Calculated properties

| Formula | Symmetry | Case | Method | Remark | Result |
|---|---|---|---|---|---|
| monoclinic zirconium dioxide | P2₁/c | Sc_Zr-Ge_Zr, charge 0, spin 1/2, about C1 symmetry, nucleus: Zr with 7 O at 2.08 to 2.22 Å, 3.17 Å from the atom with the most spin | PBEsol on HSE06 geometries | a lower, rearranged state exists; the isotropic part is numerically unsure by about 3 MHz; the isotropic part lacks core polarization | isotropic component of the ⁹¹Zr hyperfine tensor 4.83 MHz |
| rearranged form of bare monoclinic HfO2(001), then modified (O replaced by 2 F: 5.7 per nm²) | - | recoil ejection of HfF from the surface, kick along the outward normal to the group HfF as a whole, which has 3 Hf-O and 3 Hf-F bonds to the surface and whose Hf lies 1.69 Å below the highest atom, 1.06 nm² cell at 0 K | r2SCAN | not checked against measurements | neutral HfF removal energy at frozen geometry 20.83 eV |
| CuAu-type InGaAs₂ | - | Ru_Ga center, overall spin moment 0 μB when the defect charge is +1, 1 μB when it is 0 | r2SCAN | one charge would lose its carrier to a band; such energies were too low in their lab check | E_opt (vertical), electron photoionization to the conduction band from charge 0 0.08 eV; vertical emission energy for radiative capture of a hole by the defect in charge state 0 0.22 eV |
| C₂H₂ on Al-terminated NiAl(100) | - | - | detailed balance with unit sticking on rev-vdW-DF2 | this method missed its lab check on binding energies | log10 of the desorption rate constant in s⁻¹ at 200 °C -15.7; log10 of the desorption rate constant in s⁻¹ at 300 °C -10.0; log10 of the desorption rate constant in s⁻¹ at 400 °C -6.0 |